Calculated properties

Within RPBE//rev-vdW-DF2, the bond scission of adsorbed CCHCHCHO that gives CCHCHCO* and H* on ruthenium (10-11) is found to have an activation barrier relative to the adsorbed reactant of 0.37 eV.